[PBEsol] HfSiC2 (space group P3m1), neutral V_C (site 3 of 6), 36-site supercell: average nearest-neighbor outward relaxation at the defect site = 0.032 Å, max. displacement of host atoms = 0.313 Å
[PBE+D4] AgAlTe2 (space group R-3m), (11-20) surface plane, film thickness 8.2 Å: IP = 5.54 eV